Computed values

CsCuF3 (space group Pbcn)
functional: r2SCAN
density: 4.61 g/cm³
energy above competing phases: 17 meV/atom
cohesive energy: 3.78 eV/atom

YAlGe (space group Cmcm, No. 63)
functional: r2SCAN
density: 5.15 g/cm³
energy above competing phases: -28 meV/atom
cohesive energy: 4.59 eV/atom
states at Fermi level: 0.26 per eV per atom

RbCr2NTe2 (space group Pmm2, No. 25)
functional: r2SCAN+rVV10
formation energy: -0.66 eV per atom

RbF (space group R3m), gap: HSE06
functional: the Bethe-Salpeter equation (on r2SCAN's bands, from HSE06's gap)
photon energy of the first bright exciton (counted from HSE06's gap): 6.26 eV

Zr2HgC (space group P63/mmc)
functional: r2SCAN
bulk modulus: 128 GPa

GdYbON (space group R3m)
functional: r2SCAN
density: 10.36 g/cm³
energy above competing phases: -21 meV/atom
cohesive energy: 5.92 eV/atom
states at Fermi level: 0.71 per eV per atom

CaEu4Br4F6 (space group P-3m1, No. 164)
functional: r2SCAN
remark: the magnetic order is undecided
net magnetic moment: 1.87 μB per atom

V2MoO8 (space group P1, No. 1)
functional: r2SCAN+rVV10
computed band gap: 3.02 eV